According to r2SCAN, Zr2Ti2IrCu [Pmm2] (2/2 superlattice) has an avg. distance from Zr to its 14 NNs of 3.071 Å.